DFT results

Mo substituting for Si at the coincidence interface of tetragonal MoSi2(110) with Ti(0001), one antisite atom in 0.71 nm², cells matched 4:9 at the surfaces, in-plane twist 0.1°, Ti strains 2.8% and 2.5%
functional: r2SCAN meta-GGA
remark: this method missed its lab check; an idealized interface, with no sites tried inside the Ti; a lower, rearranged form isn't counted; the conductor would break within itself first
Rice–Wang ΔW<sub>sep</sub> per antisite atom (MoSi<sub>2</sub> fracture surface, < 0 embrittling): -0.78 eV
ΔW<sub>sep</sub> per area (antisite on the MoSi<sub>2</sub> fracture surface): -0.18 J/m2

Al substituting for Rh at the Σ5 (310)[001] symmetric tilt grain boundary in RhAl with the CsCl structure, boundary-plane supercell of 0.84 nm² containing one antisite atom
functional: RPBE
remark: not checked against measurements
Rice-Wang strengthening energy per antisite atom (positive = strengthening, negative = embrittling), antisite atom at its most stable site on either fracture surface: -1.56 eV

Co occupying Al sites at the coincidence-lattice interface of CoAl(110) against Si-terminated SiC(111) of the 3C polytype, 8:11 surface-cell coincidence at 12.4° rotation, SiC strained by 3.1% and -3.3%, one antisite atom per 0.90 nm²
functional: r2SCAN meta-GGA
remark: this method missed its lab check; an idealized interface, with no sites tried inside the SiC; the host has moments that may be an artifact; the interface was relaxed in a higher electronic state; includes a transfer of charge that parted faces wouldn't have
Rice–Wang ΔW<sub>sep</sub> per antisite atom (SiC fracture surface, < 0 embrittling): 2.43 eV
ΔW<sub>sep</sub> per area (antisite on the SiC fracture surface): 0.43 J/m2

Si substituting for Ni at the (111) twin boundary in MnP-type NiSi, one antisite atom per 1.14 nm²
functional: DFT (PBEsol)
remark: not checked against measurements; the cut leaves faces that lie above the crystal's plain ones
antisite-induced change in the ideal work of separation, per antisite atom, in the Rice-Wang model (negative if cohesion is weakened), without migration of the antisite atom to another surface site: -0.56 eV

Si substituting for Ti at the metastable form of the coincidence interface of C54 TiSi2(001) with N-terminated wurtzite AlN(000-1), one antisite atom in 0.79 nm², cells matched 4:9 at the surfaces, in-plane twist 0.1°, AlN strains 2.5% and 1.9%, abc setting ordered shortest to longest
functional: DFT (PBEsol)
remark: the same calculation in r2SCAN missed its lab check; an idealized interface, with no sites tried inside the AlN; the clean interface may be only metastable; the conductor would break within itself first; includes a transfer of charge that parted faces wouldn't have
Rice–Wang ΔW<sub>sep</sub> per antisite atom (AlN fracture surface, < 0 embrittling): -3.78 eV

Mo in place of Si at the MoSi<sub>2</sub>(110) (tetragonal) / TaN(0001) (WC-type, Ta-terminated) coincidence interface, 4:9 surface-cell coincidence at 0.1° rotation, TaN strained by 2.8% and 2.5%, one antisite atom per 0.71 nm²
functional: r2SCAN meta-GGA
remark: this method missed its lab check; an idealized interface, with no sites tried inside the TaN; the host has moments that may be an artifact; the conductor would break within itself first
Rice–Wang ΔW<sub>sep</sub> per antisite atom (MoSi<sub>2</sub> fracture surface, < 0 embrittling): -0.20 eV
ΔW<sub>sep</sub> per area (antisite on the MoSi<sub>2</sub> fracture surface): -0.05 J/m2

Sc on the Al site at the coincidence interface between Al<sub>3</sub>Sc(111) and N-terminated TiN(111), 1:4 surface-cell coincidence at 0° rotation, TiN strained by -3.4% and -3.4%, one antisite atom per 0.87 nm²
functional: RPBE
remark: the same calculation in r2SCAN missed its lab check; an idealized interface, with no sites tried inside the TiN; the conductor would break within itself first
Rice–Wang ΔW<sub>sep</sub> per antisite atom (TiN fracture surface, < 0 embrittling): -2.71 eV

W_Si at the (112)[1-10] symmetric tilt grain boundary in C11b WSi<sub>2</sub>, boundary-plane supercell of 0.82 nm² containing one antisite atom
functional: r2SCAN meta-GGA
remark: not checked against measurements
Rice-Wang strengthening energy per antisite atom (positive = strengthening, negative = embrittling), antisite atom at its most stable site on either fracture surface: 0.18 eV
change in the work of separation per unit area, antisite atom at its most stable site on either fracture surface: 0.04 J/m2
antisite free-surface segregation energy, preferred site on either fracture surface vs bulk WSi<sub>2</sub> substitutional site (negative if favourable): -2.59 eV

Sc substituting for Al at the metastable form of the coincidence interface of Al3Sc(111) with N-terminated wurtzite AlN(000-1), 4:13 surface-cell coincidence at 13.9° rotation, AlN strained by 3.2% and 3.2%, one antisite atom per 1.16 nm²
functional: RPBE
remark: the same calculation in r2SCAN missed its lab check; an idealized interface, with no sites tried inside the AlN; the clean interface may be only metastable; the fracture surfaces are metastable; a lower, rearranged form isn't counted; the conductor would break within itself first
Rice–Wang ΔW<sub>sep</sub> per antisite atom (Al<sub>3</sub>Sc fracture surface, < 0 embrittling): 0.29 eV

Mo substituting for Si at the coincidence interface of tetragonal MoSi<sub>2</sub>(110) with N-terminated TiN(111), 4:9 surface-cell coincidence at 0.1° rotation, TiN strained by 0.9% and 0.6%, one antisite atom per 0.71 nm²
functional: RPBE
remark: the same calculation in r2SCAN missed its lab check; an idealized interface, with no sites tried inside the TiN; the fracture surfaces are metastable
Rice–Wang ΔW<sub>sep</sub> per antisite atom (MoSi<sub>2</sub> fracture surface, < 0 embrittling): -0.21 eV

Ru substituting for Al at the Σ5 (310)[001] symmetric tilt grain boundary in RuAl with the CsCl structure, boundary-plane supercell of 0.84 nm² containing one antisite atom
functional: r2SCAN meta-GGA
remark: not checked against measurements
Rice-Wang strengthening energy per antisite atom (positive = strengthening, negative = embrittling), antisite atom at its most stable site on either fracture surface: 0.49 eV
change in the work of separation per unit area, antisite atom at its most stable site on either fracture surface: 0.09 J/m2
antisite free-surface segregation energy, preferred site on either fracture surface vs bulk RuAl substitutional site (negative if favourable): 0.05 eV

Ni substituting for Si at the metastable form of the coincidence interface of Si-terminated NiSi2(111) with O-terminated α-quartz SiO2(0001), one antisite atom per 0.88 nm², matched at 7:4 surface cells, rotated by 19.1°, SiO2 strained by 2.4% and 2.4%
functional: DFT (PBEsol)
remark: the same calculation in r2SCAN missed its lab check; an idealized interface, with no sites tried inside the SiO2; the partner has distorted; the clean interface may be only metastable; the fracture surfaces are metastable; the conductor would break within itself first; the bare oxygen-rich face may have a lower form
Rice–Wang ΔW<sub>sep</sub> per antisite atom (NiSi<sub>2</sub> fracture surface, < 0 embrittling): -1.25 eV

Si substituting for Co at the coincidence interface of Si-terminated CoSi2(111) with Ti(0001), one antisite atom in 0.86 nm², cells matched 7:12 at the surfaces, in-plane twist 10.9°, Ti strains -2.2% and -2.2%
functional: DFT (PBEsol)
remark: the same calculation in r2SCAN missed its lab check; an idealized interface, with no sites tried inside the Ti; the partner has distorted; the fracture surfaces are metastable; the interface was relaxed in a higher electronic state; the conductor would break within itself first
Rice–Wang ΔW<sub>sep</sub> per antisite atom (CoSi<sub>2</sub> fracture surface, < 0 embrittling): -1.01 eV

Ni substituting for Al at the Σ5 (210)[001] symmetric tilt grain boundary in CsCl-type NiAl, one antisite atom per 0.73 nm²
functional: r2SCAN meta-GGA
remark: not checked against measurements; the host has moments that may be an artifact
Rice-Wang strengthening energy per antisite atom (positive = strengthening, negative = embrittling), antisite atom at its most stable site on either fracture surface: 0.17 eV
change in the work of separation per unit area, antisite atom at its most stable site on either fracture surface: 0.04 J/m2
antisite free-surface segregation energy, preferred site on either fracture surface vs bulk NiAl substitutional site (negative if favourable): -0.17 eV

NiAl(110)/O-terminated α-quartz SiO<sub>2</sub>(0001) coincidence interface with Al substituted on Ni sites, 15:8 surface-cell coincidence at 30° rotation, SiO<sub>2</sub> strained by 2.9% and 0.8%, one antisite atom per 1.74 nm²
functional: r2SCAN meta-GGA
remark: this method missed its lab check; an idealized interface, with no sites tried inside the SiO2; the partner has distorted; the conductor would break within itself first; the fracture surfaces are metastable; the bare oxygen-rich face may have a lower form
Rice–Wang ΔW<sub>sep</sub> per antisite atom (NiAl fracture surface, < 0 embrittling): -0.44 eV
ΔW<sub>sep</sub> per area (antisite on the NiAl fracture surface): -0.04 J/m2

Mo substituting for Si at the coincidence interface of tetragonal MoSi2(110) with bcc Ta(110), one antisite atom in 1.06 nm², cells matched 3:7 at the surfaces, in-plane twist 24.7°, Ta strains 1.4% and -3.1%
functional: RPBE
remark: the same calculation in r2SCAN missed its lab check; an idealized interface, with no sites tried inside the Ta; the conductor would break within itself first
ΔW<sub>sep</sub> per antisite (Rice–Wang, antisite on the Ta fracture surface, negative if embrittling): 0.69 eV

Ti substituting for Si at the (131) twin boundary in C54 TiSi2, one antisite atom per 0.73 nm², with a the shortest axis and c the longest
functional: r2SCAN meta-GGA
remark: not checked against measurements
Rice-Wang strengthening energy per antisite atom (positive = strengthening, negative = embrittling), antisite atom at its most stable site on either fracture surface: -0.05 eV
change in the work of separation per unit area, antisite atom at its most stable site on either fracture surface: -0.01 J/m2
antisite free-surface segregation energy, preferred site on either fracture surface vs bulk TiSi<sub>2</sub> substitutional site (negative if favourable): -1.04 eV

Ni substituting for Si at the coincidence interface of Pnma NiSi(010) with Ta-terminated WC-type TaN(0001), one antisite atom per 1.42 nm², matched at 5:19 surface cells, rotated by 7.4°, TaN strained by 3.5% and -3%
functional: r2SCAN meta-GGA
remark: this method missed its lab check; an idealized interface, with no sites tried inside the TaN; the host has moments that may be an artifact; the conductor would break within itself first
Rice–Wang ΔW<sub>sep</sub> per antisite atom (NiSi fracture surface, < 0 embrittling): 0.06 eV
ΔW<sub>sep</sub> per area (antisite on the NiSi fracture surface): 0.01 J/m2

Ni occupying Al sites at the coincidence-lattice interface of NiAl(110) against Si-terminated SiC(111) of the 3C polytype, 10:14 surface-cell coincidence at 10.9° rotation, SiC strained by 1.4% and -0.6%, one antisite atom per 1.16 nm²
functional: r2SCAN meta-GGA
remark: this method missed its lab check; an idealized interface, with no sites tried inside the SiC
Rice–Wang ΔW<sub>sep</sub> per antisite atom (NiAl fracture surface, < 0 embrittling): 0.37 eV
ΔW<sub>sep</sub> per area (antisite on the NiAl fracture surface): 0.05 J/m2

Sc substituting for Al at the coincidence interface of Al3Sc(111) with Si-terminated 3C-SiC(111), 4:13 surface-cell coincidence at 13.9° rotation, SiC strained by 4.1% and 4.1%, one antisite atom per 1.16 nm²
functional: r2SCAN meta-GGA
remark: this method missed its lab check; an idealized interface, with no sites tried inside the SiC; the conductor would break within itself first; includes a transfer of charge that parted faces wouldn't have
Rice–Wang ΔW<sub>sep</sub> per antisite atom (SiC fracture surface, < 0 embrittling): 0.80 eV
ΔW<sub>sep</sub> per area (antisite on the SiC fracture surface): 0.11 J/m2

Cu substituting for Al at the metastable form of the coincidence interface of Al-terminated θ-CuAl2(001) with Ta-terminated WC-type TaN(0001), 3:15 surface-cell coincidence at 15° rotation, TaN strained by 0.1% and -3.7%, one antisite atom per 1.08 nm²
functional: r2SCAN meta-GGA
remark: this method missed its lab check; an idealized interface, with no sites tried inside the TaN; the clean interface may be only metastable; the host has moments that may be an artifact; the conductor would break within itself first; the fracture surfaces are metastable
Rice–Wang ΔW<sub>sep</sub> per antisite atom (TaN fracture surface, < 0 embrittling): -0.81 eV
ΔW<sub>sep</sub> per area (antisite on the TaN fracture surface): -0.12 J/m2

Si substituting for Co at the coincidence interface of Si-terminated CoSi2(111) with N-terminated WC-type TaN(0001), 7:12 surface-cell coincidence at 10.9° rotation, TaN strained by -2.2% and -2.2%, one antisite atom per 0.86 nm²
functional: r2SCAN meta-GGA
remark: this method missed its lab check; an idealized interface, with no sites tried inside the TaN; a lower structure may exist; the clean interface may be only metastable; the conductor would break within itself first; the fracture surfaces are metastable
Rice–Wang ΔW<sub>sep</sub> per antisite atom (TaN fracture surface, < 0 embrittling): -1.37 eV
ΔW<sub>sep</sub> per area (antisite on the TaN fracture surface): -0.26 J/m2

Al on the Sc site at the coincidence interface between Al<sub>3</sub>Sc(111) and N-terminated TaN(0001) in the WC structure, 1:4 surface-cell coincidence at 0° rotation, TaN strained by -1.6% and -1.6%, one antisite atom per 0.87 nm²
functional: RPBE
remark: the same calculation in r2SCAN missed its lab check; an idealized interface, with no sites tried inside the TaN; the conductor would break within itself first; the fracture surfaces are metastable
Rice–Wang ΔW<sub>sep</sub> per antisite atom (Al<sub>3</sub>Sc fracture surface, < 0 embrittling): 0.16 eV

Si substituting for Co at the coincidence interface of B20 CoSi(001) with TiN(001), 4:9 surface-cell coincidence at 0° rotation, TiN strained by -2.4% and -2.4%, one antisite atom per 0.77 nm²
functional: RPBE
remark: the same calculation in r2SCAN missed its lab check; an idealized interface, with no sites tried inside the TiN; the interface was relaxed in a higher electronic state; the host has moments that may be an artifact
Rice–Wang ΔW<sub>sep</sub> per antisite atom (TiN fracture surface, < 0 embrittling): 0.79 eV